DFT results

KAg2SbS4 [I222]; r2SCAN+rVV10; energy of formation -0.48 eV/atom
silver trifluoride (AgF3) [P6122]; r2SCANh; energy of formation -1.11 eV/atom